Calculated properties

* Ta2MoO6 (#136): r²SCAN volume per atom 11.8 Å3/atom
* K5CuO2(O2) (#19): r²SCAN+U volume per atom 22.9 Å3/atom
* SnGe2Se3 (#156): r²SCAN+rVV10 volume per atom 24.3 Å3/atom
* NaSr2C6S2 (#160): r²SCAN volume per atom 16.6 Å3/atom